When HfZrPtSe6 (P3m1) (+1% biaxial strain in the (0001) plane, other dimensions held) is calculated with r²SCAN+rVV10, the mean distance to the nearest neighbour is 2.632 Å, the shortest distance from Hf to its first shell of neighbours is 2.676 Å and the longest distance from Hf to its first shell of neighbours is 2.677 Å.
When Rb2TiCl4Br2 (I4/mmm) (+2.4% biaxial (001) strain at constant perpendicular cell length) is calculated with hybrid DFT (HSE06), the mean distance to the nearest neighbour is 2.688 Å, the shortest distance from Cl to its first shell of neighbours is 2.337 Å and the longest distance from Cl to its first shell of neighbours is 2.337 Å.
When MgTa2O6 (P4_2/mnm) (+1.6% strain along the [110] axis, no transverse cell relaxation) is calculated with hybrid DFT (HSE06), the mean distance to the nearest neighbour is 1.990 Å, the shortest distance from Mg to its first shell of neighbours is 2.083 Å and the longest distance from Mg to its first shell of neighbours is 2.140 Å.
When Ti2PdNi3Al2 (P-4m2) (+1.5% shear, axes [001] and [100]) is calculated with DFT (r2SCAN), the mean distance to the nearest neighbour is 2.527 Å, the shortest distance from Pd to its first shell of neighbours is 2.571 Å and the longest distance from Pd to its first shell of neighbours is 2.630 Å.